Simulation summary

crystal  symmetry  case  functional  remark  ΔE_sub [eV]
SrRuTeO6  P312  N substituting for O, 1 in 18  DFT-r2SCAN  -  3.4
UPt2Si2  Fmmm  Nb substituting for U, 1 in 6  BEEF-vdW  doubtful: it includes the strain energy of another functional's geometry  1.6
Hf2Zr2N3  P-1  C substituting for N (next to 2 Hf and 4 Zr), 1 in 12  r2SCAN+D3(BJ)-ATM  -  1.6
Ir3Si  I4/mcm, No. 140  Li-for-Si substitution, 1 in 8  DFT-r2SCAN  -  2.1
Ge2Bi2Te5  R3m, No. 160  Cd-for-Bi substitution (site 2 of 2), 1 in 8  DFT-HSE06  doubtful: it includes the strain energy of another functional's geometry  -0.3
Nb2Ti  I4/mmm, No. 139  Ta-for-Ti substitution, 1 in 9  DFT-r2SCAN  -  -0.1
delta′-SrSiO3  P21/c  H substituting for O (site 3 of 6), 1 in 24  DFT-r2SCAN  -  7.0
calcium metagermanate wollastonite  P-1, No. 2  Pb-for-Ge substitution (site 3 of 3), 1 in 6  DFT-PBEsol  -  3.5
Ba2ZrSnO6  Fm-3m  Pb substituting for Sn, 1 in 4  SOGGA  -  3.0
ZnSrC2N4  P21/m, No. 11  S-for-N substitution (site 2 of 3), 1 in 16  SevenNet-l3i5 (machine-learned potential)  -  0.8
aluminum antimonide (AlSb)  Pa-3, No. 205  Hg-for-Al substitution, 1 in 16  LAK  doubtful: it includes the strain energy of another functional's geometry  1.1
ordered Mg0.5Zn0.5O  Pmc21, No. 26  N-for-O substitution (next to 3 Mg and 1 Zn), 1 in 16  DFT-PBEsol  -  5.6
InCaB2O6  R-3, No. 148  Ga-for-In substitution, 1 in 4  r2SCAN+SOC  -  -0.1
NiIr9Fe2  P4/mmm, No. 123  Pd-for-Ni substitution, 1 in 4  DFT-PBEsol  doubtful  0.0
Fe13Ge3  Pm-3m, No. 221  Mo-for-Fe substitution (site 1 of 4), 1 in 26  DFT-PBEsol  -  0.5
Ni2Rh7  P-31m, No. 162  Pt-for-Ni substitution, 1 in 6  r2SCAN+rVV10  -  -0.3
Al2InAg3Se6  I-4, No. 82  Cd-for-Al substitution (site 3 of 3), 1 in 4  r2SCAN+rVV10  doubtful: it includes the strain energy of another functional's geometry  1.9
La8As3P3N  R-3m, No. 166  Se-for-P substitution, 1 in 6  MACE-MPA-0 (machine-learned potential)  -  -0.9
SnTlFe2O6  R3, No. 146  As-for-Sn substitution, 1 in 4  DFT (LDA)  doubtful: it includes the strain energy of another functional's geometry  2.1
CuAg2Mg4  R-3m, No. 166  Ca-for-Mg substitution (11-fold site), 1 in 16  DFT-HSE06  -  0.1
Ga6In2Se7S  P3m1, No. 156  As-for-Se substitution (site 3 of 7), 1 in 21  DFT (LDA)  doubtful: it includes the strain energy of another functional's geometry  1.4
NiRhSi2  P4mm, No. 99  Ge-for-Si substitution (next to 4 Ni, 2 Rh and 4 Si), 1 in 16  SG4  -  0.6
Cu8Ag  I4/mmm, No. 139  Mg-for-Ag substitution, 1 in 5  mBEEF  doubtful: it includes the strain energy of another functional's geometry  -0.9
Ir4Si5  P21/m, No. 11  Sb-for-Ir substitution (next to 3 Ir and 7 Si), 1 in 16  MS-B86bl  doubtful: it includes the strain energy of another functional's geometry  4.7
InCuPtMg  F-43m, No. 216  Co-for-Cu substitution, 1 in 8  MACE-MPA-0 (machine-learned potential)  -  0.5
cesium calcium iodide (CsCaI3)  Cmcm, No. 63  Se-for-I substitution (5-fold site), 1 in 18  DFT-HSE06  -  1.9
TiHfS2Se2  C2/m, No. 12  N-for-S substitution, 1 in 12  optB88-vdW  doubtful: it includes the strain energy of another functional's geometry  0.9
BiCu4Au8  C2/m, No. 12  Ag-for-Au substitution (14-fold site), 1 in 16  DFT-r2SCAN  -  -0.1
CuPt7  Fm-3m, No. 225  Pd-for-Pt substitution (next to 12 Pt), 1 in 28  PET-OMat-S (machine-learned potential)  -  0.0
Ti3Pt2Si3  Cmcm  Ta substituting for Ti (15-fold site), 1 in 18  DFT-PBEsol  -  0.5
Fe3Co2Pt3Ni4  Pm  Pd substituting for Ni (next to 4 Fe, 5 Ni and 3 Pt), 1 in 8  DFT-HSE06  doubtful: it includes the strain energy of another functional's geometry  -0.1
ordered PbS0.25Se0.75  Cmmm, No. 65  I-for-Se substitution (site 1 of 2), 1 in 12  DFT-HSE06  doubtful  0.9